Simulation summary

[r²SCAN+rVV10 with HSE06 band edges] CuGaS2(110) [I-42d]/PbTi3O7(100) [P21/m] stack: band offset VBM(CuGaS2) − VBM(PbTi3O7) = 0.911 eV, band offset CBM(CuGaS2) − CBM(PbTi3O7) = -0.192 eV
[r²SCAN+rVV10 with HSE06 band edges] P4/nmm CaHCl(001) on I-42d CuGaSe2(110): band offset VBM(CaHCl) − VBM(CuGaSe2) = -1.75 eV, band offset CBM(CaHCl) − CBM(CuGaSe2) = 1.81 eV
[r²SCAN+rVV10 with HSE06 band edges] GaP(100) [F-43m]/HoN(100) [Fm-3m] stack (remark: 4f levels left out): band offset VBM(GaP) − VBM(HoN) = 0.519 eV, band offset CBM(GaP) − CBM(HoN) = 1.90 eV
[r²SCAN+rVV10 with HSE06 band edges] CaTe(100) [Fm-3m]/YPtSb(110) [F-43m] stack: band offset VBM(CaTe) − VBM(YPtSb) = -1.12 eV, band offset CBM(CaTe) − CBM(YPtSb) = 0.259 eV
[r²SCAN+rVV10 with HSE06 band edges] Fdd2 Sr3P4(010) on I41/a BaWO4(101), fit 2: band offset VBM(Sr3P4) − VBM(BaWO4) = 3.83 eV, band offset CBM(Sr3P4) − CBM(BaWO4) = -0.885 eV
[r²SCAN+rVV10 with HSE06 band edges] SnO(001) [P4/nmm]/HfO2(100) [P42/nmc] stack: band offset VBM(SnO) − VBM(HfO2) = 2.73 eV, band offset CBM(SnO) − CBM(HfO2) = -3.34 eV
[r²SCAN+rVV10 with HSE06 band edges] ZnCN2(110) [I-42d]/Si(111) [Fd-3m] stack: band offset VBM(ZnCN2) − VBM(Si) = -2.44 eV, band offset CBM(ZnCN2) − CBM(Si) = 1.37 eV
[r²SCAN+rVV10 with HSE06 band edges] CaO(100) [Fm-3m]/MgMoO4(110) [C2/m] stack: band offset VBM(CaO) − VBM(MgMoO4) = 1.53 eV, band offset CBM(CaO) − CBM(MgMoO4) = 1.73 eV